Simulation summary

| formula | space group | case | method | remark | result |
|---|---|---|---|---|---|
| AuAg<sub>3</sub> | Cmmm | - | r²SCAN | doubtful | mean carrier speed at the Fermi energy 11.95 10⁵ m/s |
| WNb2 | P-3m1 | - | GGA-PBEsol | doubtful | mean carrier speed at the Fermi energy 5.009 10⁵ m/s |
| TlInNP | R3m | under 6 GPa | PBE+D3(BJ) | doubtful | mean carrier speed at the Fermi energy 4.038 10⁵ m/s |
| ZrN | P6<sub>3</sub>/mmc | (11-20) plane strained biaxially by -0.5% | r²SCAN | doubtful | mean carrier speed at the Fermi energy 4.694 10⁵ m/s |
| hcp Zn | P63/mmc | +2% uniaxial strain along [0001] | PBE+D3(BJ) | doubtful | mean carrier speed at the Fermi energy 14.58 10⁵ m/s; E<sub>strained</sub> − E<sub>unstrained</sub> 2.867 meV atom⁻¹ |
| HfRuN2 | P-6m2 | on the lattice of HfZrN2 | r²SCAN | doubtful | mean carrier speed at the Fermi energy 2.548 10⁵ m/s |
| SnVGe<sub>2</sub> | P-4m2 | - | vdW-DF-cx | doubtful | mean carrier speed at the Fermi energy 2.141 10⁵ m/s |
| TiMoN<sub>2</sub> | P-3m1 | constrained to the ZrMoN<sub>2</sub> lattice | GGA-PBEsol | - | mean carrier speed at the Fermi energy 3.319 10⁵ m/s |
| ordered Cd<sub>0.5</sub>Hg<sub>0.5</sub>S<sub>0.5</sub>Te<sub>0.5</sub> | P4/mmm | - | GGA-PBE | doubtful | mean carrier speed at the Fermi energy 7.250 10⁵ m/s |
| HgPbBi<sub>2</sub> | P3m1 | - | r²SCAN | doubtful | mean carrier speed at the Fermi energy 4.046 10⁵ m/s |
| AuCuSnBi | P3m1 | - | GGA-PBE | doubtful | mean carrier speed at the Fermi energy 7.782 10⁵ m/s |
| Ag2AlSn | P-6m2 | - | DFT-LDA | - | mean carrier speed at the Fermi energy 11.21 10⁵ m/s |